When a freestanding sheet of 3R-molybdenum disulphide (1 monolayer) is calculated with PBE0@PBE, the theoretical band gap is 2.96 eV.

We ran PBEsol on a neutral calcium-on-zinc antisite defect (Ca(Zn)) (site 2 of 3) in ZnCaO2 in P3m1 (supercell of 36 atoms) and found that its mean outward shift of the defect site's first shell of neighbours is 0.212 Å and its largest shift of a host atom is 0.263 Å.

We ran PBEsol on ordered In0.5Ga0.5Se in Pmn21 (remark: doubtful) and found that its static dielectric constant is 22.3.

We ran PBEsol on a (111)-oriented lanthanum hexaboride surface in Pm-3m (film 9.5 angstroms in thickness) and found that its density of states within about 0.2 eV of the Fermi level is 0.084 states/eV per atom.